Relaxed structures from a DFT study of the reaction OH* + MeOH → OMe* + H2O (surface group's replacement) on hydroxylated bixbyite In2O3(111), with 3.4 bridging OH per nm²

They can include metastable forms and reference structures, such as a clean host or a free molecule. Learned potentials proposed many of the starting structures, and made any amorphous part.

A slab (CH14In48O78), relaxed in r2SCAN+rVV10 with the first 49 atoms held:
141
Lattice="14.3236 0 0 -7.1618 12.4046 0 0 0 25" pbc="T T F"
H 4.276 0.312 6.001
H 11.913 3.546 6
H 5.291 8.563 6
H 0.086 6.326 6.257
H -1.729 9.163 6.256
H 1.632 9.319 6.257
O 4.125 0.157 6.938
O 12.12 3.493 6.937
O 5.232 8.755 6.94
O -0.043 6.332 7.211
O 1.694 9.202 7.21
O -1.659 9.272 7.21
O 3.449 5.996 7.622
O -3.696 6.416 7.621
O 0.241 12.394 7.621
O 8.838 3.029 7.812
O 5.363 3.233 7.812
O 7.277 6.14 7.812
O 10.528 0.13 7.859
O 2.008 3.218 7.858
O 8.942 9.052 7.859
In -1.904 5.331 8.169
In 3.492 8.091 8.17
In -1.595 11.385 8.169
In 3.666 1.933 8.328
In 7.031 1.986 8.265
In 10.812 2.209 8.328
In 9.084 5.096 8.264
In 5.364 5.319 8.264
In 7 8.26 8.328
In -0.003 8.269 8.389
In 1.7 5.216 8.525
In -3.497 8.32 8.525
In 1.79 11.269 8.525
In 0.347 2.245 8.673
In -5.394 10.978 8.673
In 5.04 11.583 8.672
O 1.87 0.644 8.817
O 12.826 1.298 8.816
O 6.782 10.46 8.818
O -0.257 4.351 9.133
O 3.517 10.007 9.134
O -3.268 10.448 9.133
O 5.279 0.783 9.196
O 11.002 4.181 9.196
O 5.198 7.437 9.195
O -1.653 7.294 9.305
O 1.667 7.327 9.305
O -0.021 10.185 9.306
O 7.313 2.245 10.329
O 5.449 4.946 10.327
O 8.718 5.212 10.327
O 10.55 1.842 10.525
O 3.478 2.342 10.523
O 7.448 8.217 10.525
O 1.941 4.879 10.688
O -3.905 8.28 10.691
O 1.959 11.647 10.693
O 0.29 2.02 10.847
O -5.559 11.138 10.848
O 5.261 11.646 10.847
In 2.056 0.872 11.168
In 5.415 1.282 11.206
In 12.535 1.345 11.167
In 10.5 4.05 11.206
In 5.562 7.071 11.205
In 6.886 10.184 11.169
In 0 4.137 11.312
In -3.58 10.332 11.314
In 3.574 10.338 11.314
In 7.16 4.135 11.367
In 8.759 1.202 11.466
In 3.819 4.215 11.46
In 1.784 6.921 11.45
In 8.903 6.987 11.462
In -2.058 7.393 11.456
In 0.266 10.49 11.455
O -0.294 6.249 11.772
O 1.885 9.025 11.768
O -1.601 9.532 11.779
O -1.934 3.386 11.944
O 5.19 9.038 11.947
O -3.264 12.383 11.947
O 6.876 0.045 12.136
O 10.841 5.932 12.132
O 3.762 6.425 12.129
O 5.595 3.042 12.371
O 8.886 3.333 12.377
O 6.993 6.034 12.376
O 12.646 0.937 13.309
O 1.648 0.976 13.311
O 7.18 10.483 13.313
O 9.128 0.861 13.469
O 0.265 3.943 13.488
O 3.323 4.069 13.461
O 9.023 7.488 13.463
O -3.88 10.199 13.492
O 3.604 10.657 13.496
O 1.491 6.968 13.798
O -1.863 7.623 13.804
O 0.374 10.196 13.836
In 2.109 9.068 13.935
In -0.35 6.029 13.952
In -1.766 9.688 13.959
In -1.694 3.056 14.106
In 5.36 9.41 14.111
In -3.674 12.342 14.11
In 7.157 12.403 14.21
In 7.327 0.016 14.329
In 3.5 6.047 14.326
In 10.651 6.347 14.327
In 5.231 3.166 14.446
In 7.282 6.286 14.449
In 10.832 0.184 14.459
In 1.892 2.928 14.463
In 8.961 2.955 14.456
In 8.751 9.296 14.464
O -2.005 5.057 14.775
O 3.783 8.136 14.776
O -1.783 11.613 14.777
O 7.045 2.13 14.877
O 8.958 5.053 14.895
O 5.467 5.236 14.888
O 3.674 1.835 15.039
O 10.895 2.277 15.029
O 6.91 8.299 15.042
O 0.029 1.937 15.401
O -5.502 11.406 15.403
O 5.454 11.458 15.406
O 2.176 4.778 15.698
O -4.111 8.128 15.699
O 1.916 12.019 15.712
H -0.113 1.948 16.354
H 5.523 11.344 16.36
H -5.423 11.521 16.356
H 2.371 4.737 16.639
H -4.244 7.978 16.639
H 2.584 10.231 16.564
C 1.915 11.087 16.766
H 0.909 10.682 16.935
H 2.247 11.541 17.709

A slab (CH14In48O78), relaxed in r2SCAN+rVV10 with the first 49 atoms held:
141
Lattice="14.3236 0 0 -7.1618 12.4046 0 0 0 25" pbc="T T F"
H 4.276 0.312 6.001
H 11.913 3.546 6
H 5.291 8.563 6
H 0.086 6.326 6.257
H -1.729 9.163 6.256
H 1.632 9.319 6.257
O 4.125 0.157 6.938
O 12.12 3.493 6.937
O 5.232 8.755 6.94
O -0.043 6.332 7.211
O 1.694 9.202 7.21
O -1.659 9.272 7.21
O 3.449 5.996 7.622
O -3.696 6.416 7.621
O 0.241 12.394 7.621
O 8.838 3.029 7.812
O 5.363 3.233 7.812
O 7.277 6.14 7.812
O 10.528 0.13 7.859
O 2.008 3.218 7.858
O 8.942 9.052 7.859
In -1.904 5.331 8.169
In 3.492 8.091 8.17
In -1.595 11.385 8.169
In 3.666 1.933 8.328
In 7.031 1.986 8.265
In 10.812 2.209 8.328
In 9.084 5.096 8.264
In 5.364 5.319 8.264
In 7 8.26 8.328
In -0.003 8.269 8.389
In 1.7 5.216 8.525
In -3.497 8.32 8.525
In 1.79 11.269 8.525
In 0.347 2.245 8.673
In -5.394 10.978 8.673
In 5.04 11.583 8.672
O 1.87 0.644 8.817
O 12.826 1.298 8.816
O 6.782 10.46 8.818
O -0.257 4.351 9.133
O 3.517 10.007 9.134
O -3.268 10.448 9.133
O 5.279 0.783 9.196
O 11.002 4.181 9.196
O 5.198 7.437 9.195
O -1.653 7.294 9.305
O 1.667 7.327 9.305
O -0.021 10.185 9.306
O 7.312 2.245 10.329
O 5.447 4.945 10.328
O 8.718 5.21 10.328
O 10.551 1.842 10.525
O 3.479 2.343 10.525
O 7.449 8.216 10.525
O 1.941 4.883 10.69
O -3.907 8.279 10.69
O 1.958 11.645 10.69
O 0.291 2.021 10.847
O -5.56 11.139 10.848
O 5.263 11.647 10.847
In 2.056 0.872 11.168
In 5.414 1.283 11.206
In 12.536 1.345 11.167
In 10.501 4.048 11.206
In 5.563 7.07 11.205
In 6.886 10.184 11.168
In 0 4.138 11.312
In -3.581 10.332 11.313
In 3.574 10.337 11.311
In 7.159 4.134 11.367
In 8.759 1.199 11.463
In 3.817 4.217 11.462
In 1.785 6.927 11.455
In 8.902 6.986 11.462
In -2.059 7.392 11.455
In 0.265 10.488 11.455
O -0.293 6.251 11.774
O 1.89 9.027 11.774
O -1.605 9.53 11.775
O -1.934 3.386 11.946
O 5.193 9.036 11.946
O -3.265 12.383 11.948
O 6.873 0.047 12.132
O 10.841 5.93 12.132
O 3.763 6.426 12.132
O 5.597 3.041 12.375
O 8.887 3.327 12.376
O 6.994 6.032 12.375
O 12.648 0.94 13.311
O 1.649 0.978 13.312
O 7.181 10.483 13.313
O 9.129 0.844 13.464
O 0.265 3.945 13.49
O 3.324 4.073 13.464
O 9.022 7.486 13.463
O -3.882 10.199 13.49
O 3.614 10.663 13.486
O 1.489 6.981 13.805
O -1.865 7.622 13.805
O 0.365 10.202 13.811
In -0.347 6.031 13.954
In 2.109 9.092 13.95
In -1.771 9.686 13.955
In -1.695 3.055 14.108
In 5.361 9.41 14.108
In -3.674 12.343 14.11
In 14.321 -0.001 14.211
In 7.326 0.007 14.324
In 3.497 6.054 14.327
In 10.651 6.345 14.327
In 5.233 3.166 14.449
In 7.282 6.286 14.449
In 10.836 0.177 14.458
In 1.893 2.931 14.463
In 8.961 2.951 14.451
In 8.75 9.296 14.463
O -2.005 5.055 14.775
O 3.781 8.144 14.778
O -1.785 11.611 14.778
O 7.05 2.121 14.889
O 8.958 5.048 14.891
O 5.467 5.237 14.89
O 3.676 1.837 15.04
O 10.891 2.269 15.037
O 6.911 8.298 15.04
O 0.03 1.939 15.403
O -5.501 11.406 15.403
O 5.461 11.461 15.407
O 2.174 4.782 15.698
O -4.112 8.127 15.699
O 1.931 11.928 15.697
H -0.109 1.949 16.356
H 5.529 11.345 16.36
H -5.425 11.521 16.357
H 2.365 4.745 16.64
H -4.243 7.979 16.64
C 1.876 11.836 17.105
H 0.934 11.377 17.428
H 2.693 11.209 17.489
H 9.111 0.417 17.583

A slab (CH14In48O78), relaxed in r2SCAN+rVV10 with the first 49 atoms held:
141
Lattice="14.3236 0 0 -7.1618 12.4046 0 0 0 25" pbc="T T F"
H 4.276 0.312 6.001
H 11.913 3.546 6
H 5.291 8.563 6
H 0.086 6.326 6.257
H -1.729 9.163 6.256
H 1.632 9.319 6.257
O 4.125 0.157 6.938
O 12.12 3.493 6.937
O 5.232 8.755 6.94
O -0.043 6.332 7.211
O 1.694 9.202 7.211
O -1.659 9.272 7.21
O 3.449 5.996 7.622
O -3.697 6.417 7.621
O 0.241 12.394 7.621
O 8.838 3.029 7.812
O 5.363 3.233 7.812
O 7.277 6.14 7.812
O 10.528 0.131 7.859
O 2.008 3.218 7.858
O 8.942 9.053 7.859
In -1.904 5.331 8.169
In 3.492 8.091 8.17
In -1.595 11.385 8.169
In 3.666 1.933 8.328
In 7.031 1.986 8.265
In 10.812 2.209 8.328
In 9.084 5.096 8.264
In 5.364 5.319 8.264
In 7 8.26 8.328
In -0.003 8.269 8.389
In 1.7 5.216 8.525
In -3.497 8.32 8.525
In 1.79 11.269 8.525
In 0.347 2.245 8.673
In -5.394 10.978 8.673
In 5.04 11.583 8.672
O 1.87 0.644 8.817
O 12.826 1.298 8.816
O 6.782 10.46 8.818
O -0.257 4.351 9.133
O 3.517 10.007 9.134
O -3.268 10.448 9.133
O 5.279 0.783 9.196
O 11.002 4.181 9.196
O 5.197 7.437 9.195
O -1.653 7.294 9.305
O 1.667 7.327 9.305
O -0.021 10.185 9.306
O 7.313 2.244 10.329
O 5.449 4.946 10.327
O 8.718 5.212 10.327
O 10.55 1.842 10.525
O 3.478 2.341 10.523
O 7.448 8.217 10.525
O 1.941 4.879 10.688
O -3.906 8.28 10.691
O 1.959 11.646 10.693
O 0.291 2.02 10.847
O -5.56 11.138 10.849
O 5.261 11.646 10.847
In 2.056 0.872 11.169
In 5.416 1.282 11.206
In 12.535 1.345 11.166
In 10.501 4.05 11.206
In 5.562 7.07 11.205
In 6.886 10.184 11.169
In 0 4.137 11.312
In -3.58 10.332 11.314
In 3.574 10.338 11.313
In 7.16 4.134 11.367
In 8.76 1.202 11.466
In 3.818 4.215 11.46
In 1.784 6.921 11.45
In 8.902 6.987 11.463
In -2.059 7.393 11.456
In 0.266 10.49 11.456
O -0.294 6.249 11.772
O 1.886 9.025 11.767
O -1.602 9.532 11.778
O -1.934 3.386 11.944
O 5.19 9.037 11.947
O -3.264 12.383 11.948
O 6.876 0.045 12.136
O 10.841 5.932 12.132
O 3.762 6.425 12.13
O 5.594 3.042 12.371
O 8.887 3.333 12.377
O 6.994 6.034 12.376
O 12.646 0.937 13.308
O 1.648 0.976 13.312
O 7.178 10.482 13.314
O 9.128 0.861 13.47
O 0.266 3.943 13.488
O 3.324 4.069 13.461
O 9.022 7.488 13.463
O -3.88 10.2 13.492
O 3.605 10.657 13.496
O 1.491 6.969 13.798
O -1.864 7.622 13.804
O 0.373 10.196 13.831
In 2.109 9.068 13.935
In -0.349 6.029 13.952
In -1.767 9.687 13.958
In -1.693 3.055 14.106
In 5.36 9.409 14.109
In -3.673 12.342 14.11
In 7.156 12.403 14.21
In 7.327 0.016 14.328
In 3.5 6.047 14.326
In 10.651 6.347 14.327
In 5.232 3.165 14.446
In 7.282 6.286 14.45
In 10.834 0.184 14.458
In 1.892 2.928 14.462
In 8.961 2.956 14.455
In 8.75 9.297 14.465
O -2.005 5.057 14.775
O 3.782 8.136 14.777
O -1.782 11.612 14.777
O 7.046 2.13 14.879
O 8.958 5.053 14.894
O 5.467 5.236 14.888
O 3.675 1.835 15.039
O 10.895 2.277 15.029
O 6.91 8.299 15.041
O 0.026 1.938 15.401
O -5.504 11.405 15.404
O 5.452 11.462 15.408
O 2.176 4.778 15.698
O -4.11 8.129 15.699
O 1.916 11.998 15.704
H -0.118 1.948 16.353
H 5.52 11.353 16.362
H -5.427 11.52 16.357
H 2.366 4.739 16.639
H -4.241 7.979 16.64
H 2.691 10.265 16.572
C 1.918 11.037 16.733
H 0.95 10.521 16.794
H 2.11 11.491 17.713
